bcc molybdenum, at 2 GPa
functional: r²SCAN
density of states N(E) averaged over approximately E_F ± 0.2 eV: 0.568 states/eV per atom
average Fermi velocity: 8.379 10⁵ m/s

TiW (Cmmm, No. 65)
functional: PBEsol+SOC
density of states N(E) averaged over approximately E_F ± 0.2 eV: 1.247 states/eV per atom
average Fermi velocity: 4.170 10⁵ m/s